{"formula": "tetragonal In8CdCu7Te16", "sg": "I-4", "xc": "HSEsol", "net spin moment [Bohr magnetons per atom]": 0.00}
{"formula": "tetragonal cerium oxytelluride(103)", "sg": "I4/mmm", "xc": "r²SCAN", "ionization potential [eV]": 2.90}
{"formula": "rhombohedral Fe3Si2(10-11)", "sg": "R-3m", "xc": "r²SCAN", "surface formation energy [J/m2]": 1.88}
{"formula": "rhombohedral TmSm3O6", "sg": "R-3", "xc": "r2SCAN+rVV10", "crystal density [g/cc]": 7.63, "E_compound − E_competing phases [meV atom⁻¹]": -2}
{"formula": "rhombohedral Ir2Mg3O9", "sg": "R-3c", "xc": "r²SCAN", "crystal density [g/cc]": 5.97, "E_compound − E_competing phases [meV atom⁻¹]": 551, "cohesive energy per atom [eV atom⁻¹]": 4.38}
{"formula": "rhombohedral InB3O6(10-10)", "sg": "R3", "xc": "r²SCAN", "surface formation energy [J/m2]": 0.71}
{"formula": "tetragonal Al2Pt2Ca(103)", "sg": "I4/mmm", "xc": "the study of adsorption in HSE06+D4 (starting from r2SCAN's structures)", "E_ads(H) from HSE06+D4 [eV]": -0.43, "energy of adsorption of CO from the D4-corrected HSE06 hybrid functional [eV]": -1.55, "hydrogen adsorption energy minus CO adsorption energy from HSE06 with the D4 dispersion correction [eV]": 1.12}
{"formula": "LiTiCoGe", "sg": "F-43m", "xc": "GGA-PBEsol", "crystal density [g/cc]": 6.48, "E_compound − E_competing phases [meV atom⁻¹]": -58}
{"formula": "CaZn2Sb2", "sg": "P-3m1", "xc": "r2SCAN+rVV10", "shear modulus [GPa]": 18, "E-modulus [GPa]": 49}
{"formula": "monoclinic indium tantalate", "xc": "G0W0 from r2SCAN (with r2SCAN's spin-orbit coupling added)", "computed spin-orbit-corrected G0W0 minimum direct gap [eV]": 5.96, "computed minimum direct gap minus fundamental gap from G0W0 with spin-orbit coupling [eV]": 0.21}
{"formula": "rhombohedral RuSn15Mg16O48", "sg": "R3", "xc": "r2SCANh", "remark": "the magnetic order is undecided", "net spin moment [Bohr magnetons per atom]": 0.03}
{"formula": "trigonal InZnLiF6", "sg": "P321", "xc": "r2SCAN+rVV10", "computed E_gap [eV]": 4.85}
{"formula": "monoclinic SnBa2S4", "sg": "P21/c", "xc": "HSE", "computed minimum direct band gap [eV]": 3.03, "computed Eg (with SOC) [eV]": 3.01}
{"formula": "orthorhombic ordered In0.5Al0.5N", "sg": "Pmc21", "case": "P interstitial defect", "xc": "the study of a defect (r2SCAN, against HSE06's band edges)", "ΔEf of the defect at midgap under optimal growth conditions for its formation [eV]": 4.74, "interstitial E_f at EF = Eg/2 (elemental chemical potential) [eV]": 3.43}
{"formula": "rhombohedral sodium hexafluorobismuthate", "sg": "R-3", "xc": "an optimally tuned hybrid (PBE-based, with a spin-orbit correction)", "min. direct gap minus Eg (optimally tuned hybrid DFT) [eV]": 0.03}
{"formula": "triclinic Al13Fe2", "sg": "P-1", "xc": "r²SCAN", "highest magnetic moment on any atom [μ_B]": 2.06, "spontaneous magnetization [T]": 0.00, "Fermi-level spin polarization magnitude [%]": 0.00, "E(lowest non-FM order) − E(FM) [meV per magnetic atom]": -20}